{"compound": "Zn at the symmetric [1-100] tilt grain boundary with (11-23) boundary plane in hcp Ru", "system": "substitutional at the most compressed Ru site, one solute per 0.83 nm²", "method": "r²SCAN", "remark": "this method missed its lab check", "energy change on moving the solute from a substitutional site in bulk Ru to the segregation site [eV]": -0.27}
{"compound": "aluminum at the coincidence interface joining Ru(0001) to bcc Ta(110)", "system": "1 solute per 0.76 nm², 6:5 surface unit cell match, twist angle 19.5°, Ta strain 0.2% and -1.8%", "method": "RPBE", "remark": "not checked against measurements; an idealized interface, with no sites tried inside the Ta", "energy change on moving the solute from a substitutional site in bulk Ru to the most stable segregation site [eV]": -0.27}
{"compound": "Mn at the coincidence interface of Ru(0001) with N-terminated TiN(111)", "system": "substituting for Ru 0.8 Å from the interface plane, one solute atom per 1.01 nm², matched at 16:13 surface cells, rotated by 13.9°, TiN strained by 0.3% and 0.3%", "method": "r²SCAN", "remark": "not checked against measurements; an idealized interface, with no sites tried inside the TiN", "energy change on moving the solute from a substitutional site in bulk Ru to the segregation site [eV]": -1.06}
{"compound": "Mn at the coincidence boundary between Ru (0001) and 3C-SiC (111) terminated by Si", "system": "most open Ru site, solute density 1/0.76 nm⁻², coincidence cell 4:3, twist 30°, ε(SiC) = 1.4%, 1.4%", "method": "r²SCAN", "remark": "not checked against measurements; an idealized interface, with no sites tried inside the SiC", "energy change on moving the solute from a substitutional site in bulk Ru to the segregation site [eV]": -0.54}
{"compound": "interfacial W at coincident Ru(0001)/low-quartz SiO2(0001) (O-terminated)", "system": "one solute per 0.82 nm² of interface, lattice-matched at 13:4 surface cells with a 13.9° twist, mismatch strain of -0.9% and -0.9% taken up by SiO2", "method": "GGA-PBEsol", "remark": "not checked against measurements; an idealized interface, with no sites tried inside the SiO2", "energy change on moving the solute from a substitutional site in bulk Ru to the most stable segregation site [eV]": -1.26}
{"compound": "Mo at the coincidence interface of Ru(0001) with Al-terminated α-Al2O3(0001)", "system": "one solute per 0.76 nm² of interface, lattice-matched at 3:1 surface cells with a 30° twist, mismatch strain of -1.6% and -1.6% taken up by Al2O3", "method": "RPBE", "remark": "not checked against measurements; an idealized interface, with no sites tried inside the Al2O3; the cell's two interfaces act on each other across the thin layer", "energy change on moving the solute from a substitutional site in bulk Ru to the most stable segregation site [eV]": -0.33}
{"compound": "Ru(0001)/β-Si3N4(0001) CSL heterointerface containing Cl", "system": "one solute per 1.58 nm² of interface, lattice-matched at 25:3 surface cells with a 30° twist, mismatch strain of 2.6% and 2.6% taken up by Si3N4", "method": "GGA-PBEsol", "remark": "not checked against measurements; an idealized interface, with no sites tried inside the Si3N4", "energy change on moving the solute from a substitutional site in bulk Ru to the most stable segregation site [eV]": -2.67}